{"formula": "Cr3Si/Si (110), with interfacial C", "xc": "r2SCAN with HSE06 band edges", "remark": "this method failed its lab check", "electron Schottky barrier [eV]": 0.55, "hole Schottky barrier [eV]": 0.57}
{"formula": "P_Si at the C54-TiSi2(111)/Si(001) interface", "case": "1.12×10¹⁴ per cm²", "xc": "DFT-r2SCAN", "remark": "an idealized interface; this method failed its lab check", "n-type Schottky barrier height [eV]": 0.30, "Schottky barrier height for holes [eV]": 0.48}
{"formula": "Pm-3m ScAl3 (111)/P63/mmc AgCoO2 (0001) contact", "xc": "r2SCAN+rVV10 with HSE06 band edges", "remark": "this method failed a lab check: a barrier's change between two metals on one substrate", "electron Schottky barrier [eV]": 1.49, "hole Schottky barrier [eV]": 1.30}
{"formula": "Nb3Ga/Ge (111)", "xc": "r2SCAN with HSE06 band edges", "remark": "this method failed its lab check", "electron Schottky barrier [eV]": 0.27, "hole Schottky barrier [eV]": 0.38}
{"formula": "Nb3Os on Si(110)", "xc": "r2SCAN with HSE06 band edges", "remark": "this method failed its lab check", "electron Schottky barrier [eV]": 0.39, "hole Schottky barrier [eV]": 0.73}
{"formula": "Ta3Sn/InGaP2 (001)", "xc": "r2SCAN with HSE06 band edges", "remark": "this method failed its lab check", "electron Schottky barrier [eV]": 0.82, "hole Schottky barrier [eV]": 0.91}
{"formula": "P213 RhSi(110) on Fm-3m LiBr(110)", "xc": "r2SCAN+rVV10 with HSE06 band edges", "remark": "this method failed a lab check: a barrier's change between two metals on one substrate", "electron Schottky barrier [eV]": 3.48, "hole Schottky barrier [eV]": 2.65}
{"formula": "Pb/AlP (001)", "xc": "r2SCAN with HSE06 band edges", "remark": "this method failed a lab check: a barrier's change between two contacts on one III–V crystal; this method failed a lab check: a barrier's change between two nitrides or other such compounds on Si or Ge", "electron Schottky barrier [eV]": 1.01, "hole Schottky barrier [eV]": 1.25}
{"formula": "film of Ag (001) on CuAlO2 (01−12)", "xc": "r2SCAN+rVV10 with HSE06 band edges", "electron Schottky barrier [eV]": 1.38}
{"formula": "RhGa/ZnTe (001)", "xc": "r2SCAN with HSE06 band edges", "remark": "this method failed its lab check", "electron Schottky barrier [eV]": 1.28, "hole Schottky barrier [eV]": 0.68}
{"formula": "RhGa/diamond (001)", "xc": "r2SCAN with HSE06 band edges", "remark": "this method failed its lab check", "electron Schottky barrier [eV]": 4.57, "hole Schottky barrier [eV]": 0.73}
{"formula": "film of CuAu (101) on ScN (001)", "xc": "r2SCAN+rVV10 with HSE06 band edges", "electron Schottky barrier [eV]": -0.10}